First-principles data

Cu2Al3 (space group P-3m1) by DFT-PBE -> density of states N(E) averaged over approximately EF ± 0.4 eV 0.279 states/eV per atom
Ga4N3P (space group P3m1) by DFT-r2SCAN -> density of states N(E) averaged over approximately EF ± 0.4 eV 0.045 states/eV per atom
Pt4Te7S (space group P3), Br substituting for Te (site 2 of 3), 1 in 21 by r2SCAN+D3(BJ) -> density of states N(E) averaged over approximately EF ± 0.4 eV 0.368 states/eV per atom
Si2CGe (space group Cm), N substituting for C (site 1 of 2), 12.5% N by DFT-PBEsol -> density of states N(E) averaged over approximately EF ± 0.4 eV 0.124 states/eV per atom
ZrTi7N4 (space group Amm2), neutral Ti vacancy (VTi) (site 3 of 4), simulation box of 24 atoms by DFT-r2SCAN -> density of states N(E) averaged over approximately EF ± 0.4 eV 0.572 states/eV per atom
alpha′-Ag3In (space group Pm-3m), neutral In vacancy, 32-atom cell by DFT-PBE (remark: doubtful) -> density of states N(E) averaged over approximately EF ± 0.4 eV 0.280 states/eV per atom
Pt3TeSSe4 (space group Cm) by DFT-r2SCAN -> density of states N(E) averaged over approximately EF ± 0.4 eV 0.203 states/eV per atom
MoSi2-type Hf2Cu (space group I4/mmm), neutral Hf-on-Cu antisite, under -0.8% of biaxial strain in the (001) plane, 27-atom cell by DFT-PBEsol -> density of states N(E) averaged over approximately EF ± 0.4 eV 0.784 states/eV per atom
HfTi3N4 (space group P4/mmm), C-on-N substitution (CN) (next to 6 Ti), 12.5% C doping by DFT-r2SCAN -> density of states N(E) averaged over approximately EF ± 0.4 eV 0.371 states/eV per atom
MoAl5 (space group R-3c), Ga-on-Al substitution (GaAl) (next to 9 Al and 3 Mo), 3.33% Ga doping by DFT-PBE -> density of states N(E) averaged over approximately EF ± 0.4 eV 0.252 states/eV per atom
Ga5N2PSb2 (space group Cm) by LAK -> density of states N(E) averaged over approximately EF ± 0.4 eV 0.138 states/eV per atom
Li3Pb (space group Fm-3m), neutral Li vacancy (VLi) (next to 4 Li and 4 Pb), simulation box of 32 atoms by PBE+D3(BJ) -> density of states N(E) averaged over approximately EF ± 0.4 eV 0.336 states/eV per atom
Hf2Mo2C3 (space group R3m), neutral C vacancy (VC) (site 1 of 3), simulation box of 28 atoms by DFT-r2SCAN -> density of states N(E) averaged over approximately EF ± 0.4 eV 0.414 states/eV per atom
TaNbAl10 (space group P312), Sn-on-Al substitution (SnAl) (site 4 of 5), 10% Sn doping by DFT (LDA) (remark: doubtful) -> density of states N(E) averaged over approximately EF ± 0.4 eV 0.329 states/eV per atom
In2Al2AsSb3 (space group R3m), Cd-on-In substitution (CdIn) (site 1 of 2), substituted fraction x = 1/8 by DFT (LDA) -> density of states N(E) averaged over approximately EF ± 0.4 eV 0.108 states/eV per atom
TaMoS2Se2 (space group P3m1), Cl-on-S substitution (ClS) (next to 3 Mo), biaxial ε∥ = -1.5% on (0001), 12.5% Cl by r2SCAN+rVV10 (remark: doubtful: the average over energy may be far from the value at the Fermi level itself, and can even change the other way) -> density of states N(E) averaged over approximately EF ± 0.4 eV 0.421 states/eV per atom
hcp Ru (space group P63/mmc) by DFT-PBEsol -> density of states N(E) averaged over approximately EF ± 0.4 eV 0.766 states/eV per atom
ZrTiS2Se2 (space group P-3m1), P-on-Se substitution (PSe), 25% P doping by PBE+D3(BJ) -> density of states N(E) averaged over approximately EF ± 0.4 eV 0.305 states/eV per atom
Ta2NbVN4 (space group Cm), neutral Ta vacancy (Vac_Ta) (site 1 of 2), simulation box of 24 atoms by DFT-PBE -> density of states N(E) averaged over approximately EF ± 0.4 eV 0.279 states/eV per atom, near-EF spin polarization 22.48 %, total spin moment ms of the cell 1.289 Bohr magnetons, max. atomic spin moment ms 0.729 Bohr magnetons
CuGaS2 (space group P4/mmm) by DFT-r2SCAN -> density of states N(E) averaged over approximately EF ± 0.4 eV 0.357 states/eV per atom
PtPdSi (space group I-4m2) by DFT-r2SCAN -> density of states N(E) averaged over approximately EF ± 0.4 eV 0.407 states/eV per atom
NbWS4, sheet by DFT-r2SCAN -> density of states N(E) averaged over approximately EF ± 0.4 eV 0.393 states/eV per atom
Sn3SiGe4 (space group P-43m) by RPBE -> density of states N(E) averaged over approximately EF ± 0.4 eV 0.046 states/eV per atom
SnPbGe2 (space group Pm) by DFT-r2SCAN -> density of states N(E) averaged over approximately EF ± 0.4 eV 0.173 states/eV per atom, maximum phonon frequency at Γ (simulation cell) 245.5 cm^-1